Simulation summary

1. C5H4I2OS2 in C2/c: r2SCAN+D3(BJ)-ATM hole mass (harmonic mean over directions) 0.930 m_e
2. Cs2Ag2HfS4 in C222, on the lattice of Cs2Na2HfS4: DFT (PBEsol) (remark: doubtful) hole mass (harmonic mean over directions) 1.140 m_e
3. Ga3Al5PAs7 in Pm: DFT-LDA hole mass (harmonic mean over directions) 0.181 m_e
4. ZnCdSn4O6 in Pm, at 5 GPa: r2SCAN meta-GGA hole mass (harmonic mean over directions) 0.972 m_e
5. sulfur dioxide in Aea2, at 0.5 GPa: PBEsol+D3 hole mass (harmonic mean over directions) 1.536 m_e
6. Be2Zn5S7 in R3m, +2% biaxial strain in the (0001) plane: r2SCAN+rVV10 hole mass (harmonic mean over directions) 0.579 m_e, energy relative to the unstrained cell 7.411 meV/atom, mean in-plane stress, positive in tension 3.217 GPa
7. H4SnNI3 in R3: LAK hole mass (harmonic mean over directions) 0.616 m_e
8. C38H22 in P2_1/c: PBEsol+D3 hole mass (harmonic mean over directions) 3.220 m_e
9. C16H20Te2 in P-1: DFT-LDA hole mass (harmonic mean over directions) 3.217 m_e
10. Sn2SeTe in Cm: r2SCAN+rVV10 hole mass (harmonic mean over directions) 0.162 m_e, median energy of the optical transitions 2.484 eV
11. SrSiCl6 in Fm-3m, on the lattice of BaSiCl6: HSE06 hybrid DFT (remark: doubtful) hole mass (harmonic mean over directions) 2.610 m_e
12. Ga2Se2Te in I4_1md, -1.5% biaxial strain in the (001) plane: DFT (PBEsol) hole mass (harmonic mean over directions) 0.349 m_e, energy relative to the unstrained cell 2.753 meV/atom, mean in-plane stress, positive in tension -0.978 GPa
13. cesium manganese bromide in P6_3/mmc: HSE06 hybrid DFT (remark: not the ground state; doubtful) hole mass (harmonic mean over directions) 0.981 m_e
14. MgHgTe2 in Pmn21: PBEsol+D3 hole mass (harmonic mean over directions) 0.451 m_e
15. BePbHgSe3 in Cm: r2SCAN meta-GGA hole mass (harmonic mean over directions) 0.716 m_e
16. Mg2Al2CdS6 in C2/m: BEEF-vdW hole mass (harmonic mean over directions) 0.717 m_e
17. AuInGeSe2S2 in C2, +1.6% uniaxial strain along [100], other dimensions held: DFT (PBEsol) (remark: doubtful) hole mass (harmonic mean over directions) 1.028 m_e
18. MgZn5O6 in C222, +0.8% biaxial strain in the (010) plane: r2SCAN meta-GGA hole mass (harmonic mean over directions) 0.694 m_e, energy relative to the unstrained cell 0.463 meV/atom, mean in-plane stress, positive in tension 0.789 GPa
19. K2SrCd2Te4 in C2/m, -1.6% biaxial strain in the (010) plane: r2SCAN meta-GGA (remark: doubtful) hole mass (harmonic mean over directions) 0.658 m_e
20. In7P5As2 in I-4m2: SCAN+rVV10 hole mass (harmonic mean over directions) 0.111 m_e
21. Mg2TaN3 in C2/c: mBEEF hole mass (harmonic mean over directions) 0.607 m_e
22. SiH2Br2 in C2/c, at 4 GPa: HISS (remark: doubtful) hole mass (harmonic mean over directions) 1.468 m_e
23. ZnTe in F-43m: PBEsol+D3(BJ) hole mass (harmonic mean over directions) 0.193 m_e [expt.: hole mass = 0.65 m_e (298 K)]
24. Ga3Al2P4As in R3m: r2SCAN meta-GGA hole mass (harmonic mean over directions) 0.265 m_e
25. WMo2S6, 2D sheet: DFT (PBEsol) hole mass (harmonic mean over directions) 0.525 m_e
26. dolomite (CaMgC2O6), +1.6% uniaxial strain along [11-20]: optB88-vdW (remark: doubtful) hole mass (harmonic mean over directions) 3.853 m_e
27. Ca3Y2MoO9 in P-3m1: DFT (PBEsol) hole mass (harmonic mean over directions) 1.491 m_e
28. C6Cl8O4 in P-1: rVV10 (remark: doubtful) hole mass (harmonic mean over directions) 4.949 m_e
29. silver gallium sulfide in P3m1, +3% uniaxial strain along [11-20]: r2SCAN meta-GGA hole mass (harmonic mean over directions) 0.598 m_e, energy relative to the unstrained cell 2.858 meV/atom, uniaxial stress, positive in tension 1.587 GPa
30. Mg3Al2O6 in R3m: optPBE-vdW hole mass (harmonic mean over directions) 3.004 m_e
31. OsF2I2 in Cmmm: r2SCAN+rVV10 hole mass (harmonic mean over directions) 0.708 m_e
32. Ag4HgGe2Te7 in Cc: r2SCAN meta-GGA (remark: doubtful: the gap is so narrow that the bands may be inverted) hole mass (harmonic mean over directions) 0.114 m_e